crystal & symmetry & system & method & remark & result \\
\hline
Hg$_4$SSe$_2$Te & P$\bar{4}$m2 & lattice parameters set to Cd$_4$SSe$_2$Te values & HSE06 & doubtful: the k-mesh, or the interpolation on it, may be too coarse & calculated direct gap E$_g$,dir 0.157 eV \\
Ga$_2$PbBr$_6$ & R3 & biaxial ε$_∥$ = -1.5%, (0001) plane & HSE06+D3 & - & calculated direct gap E$_g$,dir 3.497 eV; total energy per atom referenced to zero strain 1.315 meV/atom; mean in-plane normal stress in the tension-positive convention -0.318 GPa \\